When zinc-blende magnesium selenide is calculated with PBEsol on HSE06 bands + spin-orbit coupling (remark: doubtful: a label or description may not fit the structure that was computed), the one-third of the trace of the hole mobility tensor at 300 K is 15.23 cm² V⁻¹ s⁻¹.

When KAg3HfSe4 (P-43m) is calculated with HSE06 hybrid DFT, the computed direct band gap is 2.838 eV and the direction-averaged hole mass mh (harmonic mean) is 0.692 m_e.